HSE06 on r2SCAN geometries gives a Zn atom (neighbours O at 1.86, 1.96 and 2.13 Å; H at 1.67 Å; nearest metal Ga at 2.68 Å; 1.67 Å from the defect) at interstitial H (charge 0; as H on metal; nearest metals Zn at 1.7 Å, Zn at 1.7 Å, Zn at 3.3 Å, Ga at 3.4 Å and In at 3.5 Å) in amorphous In-Ga-Zn oxide (In:Ga:Zn = 1:1:4) (remark: a learned potential made the glass; the structure isn't a minimum in HSE06; the isotropic part lacks core polarization; this form is never the stable one in HSE06) an isotropic ⁶⁷Zn hyperfine coupling of -14.7 MHz, a principal ⁶⁷Zn hyperfine value (smallest in size) of 5.4 MHz, a principal ⁶⁷Zn hyperfine value (middle in size) of -20.1 MHz and a principal ⁶⁷Zn hyperfine value (largest in size) of -29.3 MHz.
ωB97M-V//ωB97X-D3(BJ) predicts that the gas-phase dissociation AlCl2(NHtBu)⁺ → AlCl(NHtBu) + Cl⁺ (remark: not checked against measurements) has a dissociation energy at 0 K of 9.52 eV.
r2SCAN+rVV10 gives the reaction C2H2N3* + H2 → triazole + H* at a full inhibitor layer of 1,2,4-triazole (bound by triazole + OH* → C2H2N3* + H2O; 3.4 per nm²) on amorphous SiO<sub>2</sub> with 4.1 OH/nm² (1.45 nm² cell) (remark: this method missed its lab check on layers' densities and losses; one patch of a glass that a learned potential made; the slab has a lower form) an activation barrier (from the adsorbed state) of 1.34 eV, a transition-state energy (relative to the separated reactants) of 1.24 eV, a reaction energy (from the separated reactants to the adsorbed products) of 0.03 eV, a reaction energy (from the separated reactants to the separated products) of 0.73 eV and a desorption energy of the gaseous product of 0.70 eV.
r2SCAN gives layered hexagonal phase of GaN with a gadolinium cation fraction of 41.7%, constrained to stay flat (stress-free, one quasi-random Ga28Gd20N48 cell) (remark: the same calculation in HSE06 missed its lab check; 4f levels left out) a calculated band gap (counting any defect levels) of 1.42 eV.
PBE0-D3(BJ)/SMD//B3LYP-D4 predicts that the aqueous cleavage of the Si-H bond of Si(BH3⁻)(SiH3)(OH)-H (a cluster model of silicon with boron) by water (3 further explicit waters, in pure water, direct path with no adduct) (remark: this method missed its lab check) has a Gibbs energy barrier at 25 °C (largest rise from the reactants or any minimum reached first) of 135.4 kJ/mol and a log10 of the Eyring rate per bond in s⁻¹ (25 °C, in pure water) of -10.9.
CCSD(T)//ωB97X-D3(BJ) predicts that the gas-phase dissociation BH2(NH3) → BH2 + NH3 (remark: not checked against measurements) has a bond dissociation energy at 0 K of 1.28 eV.
r2SCAN molecular dynamics predicts that a recoiling N atom in Si2N2O (sinoite structure, axes c < b < a, bonded to 3 Si, 200-atom cell at 0 K, kicked along [0.34 0.45 -1], 51° from pointing at a bonded neighbour, on a line that passes 1.3 Å from the Si atom 1.1 Å ahead, one trajectory after a recoil of 17.2 eV) has a distance of the struck atom from its site (at 2.92 fs) of 0.44 Å, a distance of the struck atom from its site (at 3.66 fs) of 0.54 Å, a distance of the struck atom from its site (at 5.16 fs) of 0.75 Å, a distance of the struck atom from its site (at 7.58 fs) of 1.04 Å, a distance of the struck atom from its site (at 12.23 fs) of 1.50 Å and a distance of the struck atom from its site (at 18.07 fs) of 1.90 Å.
optB88-vdW//r2SCAN+rVV10 predicts that the reaction N-H* + APTES → N-Si(OEt)2(C3H8N)* + EtOH (APTES = (3-aminopropyl)triethoxysilane) on a-Si<sub>3</sub>N<sub>4</sub> with 4.3 NH<sub>2</sub>/nm² and 4.3 NH/nm² (1.16 nm² cell) (remark: not checked against measurements; its edge-sharing tetrahedra may be unusually reactive; one patch of a glass that a learned potential made; the slab has a lower form) has a reaction energy (from the separated reactants to the adsorbed products) of -0.78 eV, a reaction energy (from the separated reactants to the separated products) of -0.03 eV, a reaction energy (from the separated reactants to the separated products, with the surface annealed) of -0.31 eV and a desorption energy of the gaseous product of 0.75 eV.
binary-encounter-Bethe (BEB) theory on Hartree-Fock orbitals with an ωB97M-V threshold predicts that gaseous Hf(NH2)3(NMe2) (name: triamido(dimethylamido)hafnium) (remark: not checked against measurements; Hartree-Fock's electronic state may differ from DFT's) has a total electron-impact ionization cross section at 10 eV of 0.396 Å², a total electron-impact ionization cross section at 12 eV of 1.35 Å², a total electron-impact ionization cross section at 15 eV of 3.23 Å², a total electron-impact ionization cross section at 20 eV of 7.41 Å², a total electron-impact ionization cross section at 30 eV of 13.5 Å² and a total electron-impact ionization cross section at 50 eV of 18.6 Å².
r2SCAN gives brittle cleavage parallel to the (311) crystallographic plane of cubic CaF<sub>2</sub> (space group No. 225) (fluorite-type structure) (remark: this method missed its lab check; leaves out plastic flow and lattice trapping) a Griffith mode-I fracture toughness (lowest over the crack front's directions) of 0.454 MPa m^0.5 and a Griffith mode-I fracture toughness (highest over the crack front's directions) of 0.46 MPa m^0.5.
LAK ΔSCF on r2SCAN geometries gives an In atom (neighbours O at 2.09, 2.10, 2.12, 2.15, 2.25 and 2.53 Å; nearest metal Ga at 3.08 Å) in amorphous multicomponent oxide with In, Ga and Zn cations in a mole ratio of 2:1:1 (defect-free, quenched sample 2) (remark: not checked against measurements; a learned potential made the glass) a core-level In 3d binding-energy shift (relative to its element's mean in the defect-free film) of 0.05 eV.
r2SCAN gives an In atom (neighbours O at 2.11, 2.15, 2.21, 2.25 and 2.31 Å; H at 1.90 Å; nearest metal In at 3.18 Å; 1.9 Å from the defect) at interstitial H (charge -1; as H on metal; nearest metals In at 1.9 Å, In at 2.0 Å, In at 2.8 Å, In at 2.8 Å and In at 3.1 Å) in amorphous form of In<sub>2</sub>O<sub>3</sub> (remark: such values missed their lab check, which had only other elements; a learned potential made the glass; usually not the lowest form at this charge; includes a lasting rearrangement of the glass) a quadrupole coupling C_Q of ¹¹⁵In of -187 MHz and a field-gradient asymmetry η of 0.65.
r2SCAN+rVV10 gives Al-for-Sn substitution in a freestanding 1T-phase SnSe<sub>2</sub> monolayer (remark: such values missed their lab check) a transition level above valence band (+2/+1) of -0.34 eV, a transition level below conduction band (+2/+1) of 1.45 eV, a transition level relative to the vacuum level (+2/+1) of -6.68 eV, a transition level above valence band (+1/-1) of 0.36 eV, a transition level below conduction band (+1/-1) of 0.75 eV and a transition level relative to the vacuum level (+1/-1) of -5.98 eV.
r2SCAN predicts that amorphous InGaZnO<sub>4</sub> with one O atom replaced by F (charge +1, as a fluoride ion, with F bonded to Ga at 1.92 Å, In at 2.26 Å, Zn at 2.42 Å) (remark: a learned potential made the glass) has a highest harmonic wavenumber of the defect's atoms, with the host held of 419 cm-1 and a Bader charge of that F of -0.80 e.
HSE06 on r2SCAN geometries predicts that cubic In<sub>2</sub>O<sub>3</sub> (Ia-3) doped with 1.9×10²¹ cm⁻³ Si (6.25% of the In sites) (periodic array of neutral dopants, site beside 6 O, at the undoped r2SCAN lattice, site symmetry -3, no spin-orbit coupling) (remark: not checked against measurements; another form is close in energy, and other methods may prefer it) has a number of free electrons per dopant of 1.
transition-state theory on ωB97M(2)//PBE0-D3(BJ) predicts that the gas-phase reaction Si(NiPr2)(OMe)3 → SiH(OMe)3 + iPrN=CMe2 (remark: not checked against measurements) has a log10 of the high-pressure rate constant in s⁻¹ (200 °C) of -19.7, a log10 of the high-pressure rate constant in s⁻¹ (300 °C) of -14.0 and a log10 of the high-pressure rate constant in s⁻¹ (400 °C) of -10.0.